DFT results

OH-terminated amorphous HfO2 (6.7 OH nm⁻²), HfCl4 adsorbed on a full inhibitor layer of FC6H4NH2 (bound by FC6H4NH2 + OH* → C6H5NF* + H2O; 3.3 per nm²), 1.19 nm² cell
functional: transition-state theory on HSE06-D3(BJ)//r2SCAN+rVV10
remark: not checked against measurements; it binds more strongly between the inhibitors; one patch of a glass that a learned potential made; rates may be too high at low temperature; with estimated vibrations
Arrhenius activation energy of molecular desorption (250 °C): 0.71 eV
log10 of the rate constant of molecular desorption in s⁻¹ (150 °C): 9.8
log10 of the rate constant of molecular desorption in s⁻¹ (250 °C): 11.4
log10 of the rate constant of molecular desorption in s⁻¹ (350 °C): 12.5